DFT results

ordered Ge0.3125Si0.6875 (010) surface in P1, Si termination above Ge, Si, Si and Ge
functional: r2SCAN meta-GGA
workfunction: 4.41 eV

ScCu2 (110) surface in I4/mmm, ScCu2 termination above ScCu2
functional: r2SCAN meta-GGA
outward relaxation of surface Cu atoms relative to the slab center: -0.15 angstrom
outward relaxation of surface Sc atoms relative to the slab center: 0.14 angstrom